compound, case, theory, remark, reaction energy with each species adsorbed separately [eV]
the reaction OH* → H* + O* on Ru(0001) precovered with 11.8 O per nm², 1.02 nm² cell, r²SCAN+rVV10//rev-vdW-DF2, not checked against measurements, 0.34